With HSE06 on r2SCAN+rVV10 geometries, we obtain for a freestanding ZrO2 membrane with (001) faces and 6 cation layers, derived from the monoclinic P21/c polymorph (with 2 HF taken up on each face per 27 Å² cell) (remark: not checked against measurements) a specific surface energy (mean of both faces, relative to the crystal and free HF at 0 K) of -0.66 J/m², a relative energy ΔE taking the bulk m-phase (P21/c) and isolated HF at 0 K as zero of -182.8 meV per cation and a reaction energy per HF taken up by the bare film (negative if exothermic) of -1.785 eV.

Calculations on a freestanding HfO2 membrane with (-101) faces and 8 cation layers, derived from the monoclinic P21/c polymorph (with 1 HF taken up on each face per 35 Å² cell) with r2SCAN on r2SCAN+rVV10 geometries (remark: not checked against measurements) yield a specific surface energy (mean of both faces, relative to the crystal and free HF at 0 K) of 0.41 J/m², a relative energy ΔE taking the bulk m-phase (P21/c) and isolated HF at 0 K as zero of 111.9 meV per cation and a reaction energy per HF taken up by the bare film (negative if exothermic) of -2.602 eV.

With r2SCAN on r2SCAN+rVV10 geometries, we obtain for a free-standing (001) slab of polar orthorhombic (Pca21) Hf0.5Zr0.5O2 with 3 cation layers (polar axis c, Hf and Zr in alternate planes, with 1 × (F⁻ added on the positive face and O replaced by F on the negative face) per 26 Å² cell) (remark: not checked against measurements) a specific surface energy (mean of both faces, relative to the crystal and free HF and H2O at 0 K) of 1.05 J/m², a relative energy ΔE with the bulk m-phase (P21/c) and isolated HF and H2O at 0 K as reference states of 631.6 meV per cation, a bulk energy of the parent phase with respect to monoclinic P21/c bulk of 55.3 meV per cation, a ΔE per added surface charge pair vs. the bare slab (HF consumed, H2O released, ΔE < 0 is favorable) of -4.133 eV and a vacuum level (VL) offset of the +P face with respect to the −P face of -1.34 eV.